r2SCAN+rVV10 gives a neutral B atom on Ge's site in H-covered Ge(110) (1.36 nm² cell) a mean length of the B atom's bonds to the host (in the top atomic layer) of 2.10 Å, a mean length of the B atom's bonds to the host (in the second atomic layer) of 2.12 Å, a mean length of the B atom's bonds to the host (in the third atomic layer) of 2.14 Å, a mean length of the B atom's bonds to the host (in the fourth atomic layer) of 2.14 Å, a mean length of the B atom's bonds to the host (in the sixth atomic layer) of 2.15 Å and a mean length of the B atom's bonds to the host (in the top atomic layer, without that site's H) of 2.06 Å.
r2SCAN+rVV10 gives a neutral B atom on Ga's site in GaN(0001)-2×2, N adatom structure, H-covered (1.05 nm² simulation cell) (remark: includes a rearrangement of the surface; the dopant has lost some of that site's bonds) a mean length of the B atom's bonds to the host (in the top atomic layer (a site that bears an adatom)) of 1.51 Å.